tetragonal Hf4TiCN4 [I4/m, #87], neutral N vacancy (V(N)), 30-atom cell; HSEsol; average DOS within approximately ±0.4 eV of the Fermi level 0.279 states/eV per atom
YInV2O8 [I-4m2], Ti substituting for V (site 2 of 2), 1 in 8; HSE06 hybrid DFT (remark: doubtful: it includes the strain energy of another functional's geometry); substitution energy 1.79 eV
L12 TiAl3 [Pm-3m], Ge substituting for Al, 1 in 24; HSEsol; average DOS within approximately ±0.4 eV of the Fermi level 0.444 states/eV per atom
La3Pd2CuIn3 [P31m], neutral Pd-on-In antisite, 27-atom cell; OFR2; average DOS within approximately ±0.4 eV of the Fermi level 0.618 states/eV per atom
rhombohedral CaGa2As2O7 [R32, #155], N substituting for O (N(O)) (2-fold site), 1 in 21; r2SCAN meta-GGA; cell spin magnetic moment 1 Bohr magnetons; maximum atom-resolved spin moment 0.687 Bohr magnetons
rhombohedral Sr2Pt6BSb [R-3m, #166]; DFT-LDA; average DOS within approximately ±0.4 eV of the Fermi level 0.322 states/eV per atom
monoclinic ordered Sc2AsSe0.5S0.5 [P2/m, #10], Cl substituting for S (Cl(S)), 1 in 4; r2SCAN+SOC (remark: doubtful: it includes the strain energy of another functional's geometry); substitution energy 1.25 eV
(110) tetragonal Zr2MnRh surface [P4/mmm, #123], 11.3 Å film; DFT (PBEsol); average nearest-neighbor distance 2.702 Å; z_max − z_min of the slab's atomic positions 9.167 Å; closest atom–atom distance 2.633 Å